We ran LAK on the point defect Ge<sub>W</sub> in scheelite-type barium tungstate (doped with 25% germanium) and found that its net magnetic moment of the simulation cell (spin only) is 2 μ_B and its largest atomic spin magnetic moment is 0.570 μ_B. When Cl substituting for S (next to 1 Hg and 3 Zn) in Cd2HgZn3S6 (P3m1) (1 in 18) is calculated with N12 (remark: doubtful), the net magnetic moment of the simulation cell (spin only) is 0.026 μ_B and the largest atomic spin magnetic moment is 0.002 μ_B.